anatase (titania), Fe_Ti, charge +1, spin 3/2, about D2d symmetry, nucleus: O with 3 Ti at 1.88 to 1.99 Å, 4.21 Å from the atom with the most spin, mean of 4 alike; r2SCAN on HSE06 geometries (remark: a lower, rearranged state exists); quadrupole coupling eQVzz/h of ¹⁷O: -1.36 MHz; net spin on the atom (in its Voronoi cell): -0.005 electrons
NaTaO3 in its perovskite form, (001) layer biaxially strained by +1%, P21/m space group; r2SCAN+rVV10 (remark: not checked against measurements); share of O in the valence band edge: 0.99; share of Ta in the conduction band edge: 0.95; share of O in the conduction band edge: 0.05
an isolated pair of neutral Si and Kr atoms, lowest electronic state found, relative to the separate atoms; scalar-relativistic CCSD(T) (remark: not checked against measurements); interaction energy (0.2 Å apart): 9523.0 eV; interaction energy (0.25 Å apart): 5921.6 eV; interaction energy (0.3 Å apart): 3850.0 eV; interaction energy (0.35 Å apart): 2627.6 eV; interaction energy (0.4 Å apart): 1877.4 eV; interaction energy (0.45 Å apart): 1392.8 eV
B3-type GaN with Dy at 8.33% cation-site occupancy, σ = 0, single SQS configuration, Ga44Dy4N48; HSE06 on r2SCAN+rVV10 geometries (remark: not checked against measurements); energy relative to the wurtzite phase: 30.2 meV per formula unit